Calculated properties

In the lab, PbTe (Fm-3m) shows a smallest direct gap of 0.32 eV (rocksalt, 300 K) and a band gap of 0.29 eV (NaCl type, at L). We ran r²SCAN+rVV10 on rocksalt lead(II) telluride (Fm-3m) and found that its calculated direct band gap is 1.02 eV and its calculated Eg (with SOC) is 0.09 eV.

When the (010) surface plane of GdBiO4 (C2/c) (top layer 2 O, then Gd, from the bulk band edges) is calculated with r2SCAN meta-GGA, the ionisation energy is 7.8 eV.

When an I vacancy defect in Rb3Tl2I5 (C2/m) (site 2c at 0 0 0.5) is calculated with r²SCAN+rVV10 with HSE06 band edges, the ZPL position for hole capture by a center of charge 0 is 2.72 eV, the reorganisation energy λ for hole capture by a centre of charge 0 is 0.62 eV, the average phonon energy for hole capture in charge state 0 is 7 meV, the lower bound on the Huang–Rhys factor S for hole capture in charge state 0 is 93.7, the classical hole capture barrier from the configuration coordinate diagram (initial charge 0) is 1.78 eV and the peak photon energy emitted if hole capture by the 0 charge state is radiative is 2.10 eV.

When ordered ZnSe0.25S0.75 (R3m) is calculated with r2SCAN meta-GGA, the calculated direct band gap is 2.14 eV.

We ran r2SCAN meta-GGA on a N-for-O substitution complexed with an As-for-Ge substitution in tetragonal germanium oxide and found that its (+/0) donor level above the valence band is 0.72 eV.

When an Ag vacancy defect in BaAgScS3 (Pnma) is calculated with HSE06 hybrid DFT, the (0/-) acceptor level above the valence band is 0.15 eV and the (0/-) acceptor level below the conduction band is 1.73 eV.

When Li on Cd's site in MgCdTe2 (P-4m2) is calculated with r²SCAN+rVV10 with HSE06 band edges (remark: further charges may be stable), the (0/-) acceptor level above the valence band is 0.36 eV and the (0/-) acceptor level below the conduction band is 2.01 eV.

We ran DD-RSH-CAM on an Al-for-Sn substitution in SrSnF6 (Fm-3m) (remark: further charges may be stable) and found that its (+/0) donor level above the valence band is 5.26 eV, its (+/0) donor level below the conduction band is 8.37 eV, its (0/-) acceptor level above the valence band is 5.96 eV and its (0/-) acceptor level below the conduction band is 7.68 eV.